Simulation summary

compound; symmetry; lab value; method; volumetric mass density [g/cm^3]; energy above the convex hull of competing phases [meV/atom]; energy of cohesion [eV/atom]; DOS at the Fermi level [per eV per atom]
hafnium monoboride; Pbam, orthorhombic; HfB (phase not stated): density 12.8 g/cm³ (specific gravity); PBE; 11.95; 28; 7.06; 0.49
BaU₂Te₆; Immm, orthorhombic; -; PBE; 7.38; 23; 4.06; 0.75